Computed values

DFT-HSE06 run on CuScCaSe3 in P2_1/m, (010) surface plane, 7.7 Å film finished: calculated band gap = 2.44 eV
DFT-PBEsol run on Cu8Al in I4/mmm finished: density of states within about 0.2 eV of the Fermi level = 0.328 states/eV per atom, shear modulus (Hill average) = 56.36 GPa, Young's modulus (Hill average) = 151.4 GPa, elastic constant C11 = 264.8 GPa, elastic constant C12 = 78.83 GPa, elastic constant C13 = 141.0 GPa
PBEsol+U run on PuSrO4 in R-3m, substitutional tantalum on the plutonium site, 1 in 4 (remark: doubtful) finished: density of states within about 0.4 eV of the Fermi level = 0.081 states/eV per atom, spin polarisation near the Fermi level = 69.39 %
DFT-PBEsol run on MgTiNi in P4/nmm finished: lowest optical phonon at the zone centre (negative if imaginary) = 106.8 cm⁻¹
DFT-HSE06 run on InTlF3 in I4/mmm, (100) surface plane, 8.6 Å film finished: electron affinity = 2.55 eV
DFT-r2SCAN run on Al6GaAs7 in R3, neutral arsenic vacancy (site 2 of 3), 56-atom cell finished: net spin moment of the cell = 1 μB, largest spin moment on one atom = 0.213 μB
SevenNet-l3i5 (machine-learned potential) run on PtNi2Si3 in R3m finished: volume = 13.9 Å³ per atom
HISS run on Al3GaAs3Sb in P3m1, (11-20) surface plane, 6.1 Å film finished: ionization energy = 5.83 eV
PBEsol+DMFT run on CrNaK2F6 in Fm-3m, (110) surface plane, 5.8 Å film finished: largest lasting moment of a d shell in the paramagnet = 2.922 μB, largest instantaneous moment of a d shell = 3.005 μB
DFT-HSE06 run on PtRu2Sc3 in P4/mmm, (101) surface plane, 12.2 Å film finished: work function = 3.29 eV
DFT-r2SCAN run on Mo2WZrS8 in P3m1, substitutional iron on the molybdenum site (site 2 of 2), 1 in 8 finished: density of states within about 0.4 eV of the Fermi level = 0.193 states/eV per atom, spin polarisation near the Fermi level = 32.31 %, net spin moment of the cell = 2.123 μB, largest spin moment on one atom = 2.683 μB
DFT-r2SCAN run on HfNb4WC4 in P-1 finished: lattice constant a = 3.163 Å, lattice constant b = 5.473 Å, lattice constant c = 7.703 Å
DFT-HSE06 run on Au2Sc2Ba2Te3Se3 in Pm finished: energy of mixing from BaScAuTe3 and BaScAuSe3 in the P21/m structure = 53.87 meV/atom
DFT-PBEsol run on VWFe2, (110) film, about 8 Å thick, with Ni for the outermost Fe finished: mean distance to the nearest neighbour = 2.372 Å, height between the outermost atoms = 6.151 Å, distance from a replaced site to the nearest atom of the rest of the film = 2.268 Å
DFT-PBEsol run on TaNb3Ir2Al6 in P3m1 finished: formation energy = -0.61 eV per atom
DFT-PBEsol run on MoTa3 in C2/m, (100) surface plane, 13.8 Å film finished: density of states within about 0.2 eV of the Fermi level = 1.095 states/eV per atom
MS-PBEl run on vanadium monoboride in I4_1/amd, (110) surface plane, 6.3 Å film (remark: doubtful: it includes the strain energy of another functional's geometry) finished: surface energy = 3.48 J/m²
DFT (LDA) run on 2H-tungsten diselenide in P6_3/mmc, substitutional cerium on the tungsten site, 1 in 8 (remark: doubtful: it includes the strain energy of another functional's geometry) finished: substitution energy = 0.81 eV
GW (G0W0@r²SCAN) run on Ti3Pb2O8 in C2/m finished: calculated smallest direct gap = 3.821 eV
r²SCAN+D3(BJ) run on ordered SnSe1.5Te0.5 in Pm finished: lattice constant a = 6.363 Å, lattice constant b = 3.909 Å, lattice constant c = 6.743 Å
SCAN+rVV10 run on protactinium tetrachloride, slab cut parallel to the (001) plane, about 8 Å thick finished: magnetic moment = 0.20 μB per atom
r²SCAN+D3(BJ) run on Al2S2Te in I4_1md (remark: doubtful: it includes the strain energy of another functional's geometry) finished: formation energy = -1.07 eV per atom
MACE-MPA-0 (machine-learned potential) run on MoV8Nb3 in P3m1, substitutional zirconium on the niobium site (next to 4 Nb and 12 V), 1 in 9 finished: substitution energy = 0.38 eV
DFT-r2SCAN run on Ga7InAs3Sb5 in Pm, neutral antimony vacancy (site 2 of 5), 32-atom cell finished: mean outward shift of the defect site's first shell of neighbours = -0.651 Å, largest shift of a host atom = 2.973 Å